Simulation summary

Calculations on Y4GaThS4 in No. 87 with GGA-PBEsol yield a computed band gap of 0.00 eV.
With r²SCAN, we obtain for epsilon-Cu3Sn in No. 63 a net magnetization of 0.00 μ_B/atom.
Calculations on KMg2InO4 in No. 10 with r2SCAN+rVV10 yield a formation energy of -2.38 eV/atom.
Calculations on Mn2Sc3AlO8 in No. 198 with r2SCAN+U yield an incompressibility of 165 GPa.